Simulation summary

Ti4Mo3 (space group #12), (110) surface, film 8.0 angstroms in thickness
functional: DFT-r2SCAN
E_vac − EF: 3.45 eV

YVGe (space group P4/nmm), (001) surface, 7.6 Å film
functional: DFT-PBEsol
E_vac − EF: 2.56 eV

Mg3AuZn2 (space group #123), (110) surface, film 9.3 angstroms in thickness
functional: DFT-HSE06
remark: doubtful: the cells may differ in a second way, such as a distortion that only some of them made, so their differences needn't come from the stated change
E_vac − EF: 3.98 eV

Sc7Rh2Se2, thin (010)-oriented layer, ca. 14 Å thick, in the ordered crystal's own setting, outermost Rh sites occupied by Ir
functional: DFT-r2SCAN
E_vac − EF: 3.84 eV

HfIrGe (space group Pnma), (100) surface, 12.9 Å film
functional: DFT-PBEsol
E_vac − EF: 3.37 eV

IrRhNi2Al4 (space group #166), (11-20) surface, film 10.4 angstroms in thickness
functional: r2SCAN+rVV10
E_vac − EF: 4.99 eV

Y3NiAl3Ge2 (space group #189), (10-10) surface, film 11.9 angstroms in thickness
functional: DFT-HSE06
E_vac − EF: 3.05 eV

Au4Ag3In2, (001) film, about 8 Å thick (on the ordered crystal's own axes)
functional: DFT-PBEsol
E_vac − EF: 4.47 eV

NbCuAl (space group #107), (100) surface, film 4.3 angstroms in thickness
functional: HISS
E_vac − EF: 3.96 eV

TiTa2Ru4Al (space group P4/mmm), (110) surface, 4.4 Å film
functional: HSEsol
E_vac − EF: 4.67 eV

YbZnPb (space group #186), (10-10) surface, film 8.1 angstroms in thickness
functional: DFT-HSE06
E_vac − EF: 4.08 eV

Nb3MoRu (space group #63), (110) surface, film 8.7 angstroms in thickness
functional: optPBE-vdW
E_vac − EF: 4.08 eV